ZrO₂(1̄11) (monoclinic, hydroxylated, bridging OH at 4.5 nm⁻²), surface Zr atom (bonded to 6 O; 1.8 Å below the adsorbate-free surface's top heavy atom) beside reacted Hf(NEt2)4 (turned into C16H41HfN4 (with H from the slab, on O)), adsorbed at an areal density of 0.56/nm² by r2SCAN on r2SCAN+rVV10 geometries (remark: other products may be lower) → net Bader charge of the zirconium atom in the ground state 2.62 e, net Bader charge of the core-ionized zirconium atom, core-hole charge included 2.66 e